Simulation summary

O on an interstitial site of the asymmetric 53° grain boundary (12,-10,-2,3)/(-4,-6,10,13) of hcp Ru, 161 sites prescreened with a machine-learned potential, this one at rank 1 from the most stable, 0.77 solute atoms per square nanometre
functional: r²SCAN
smallest distance between an oxygen atom and any ruthenium atom: 1.99 Å
Q_Bader of solute O: -0.97 e
V_Vor of solute O: 11.4 Å3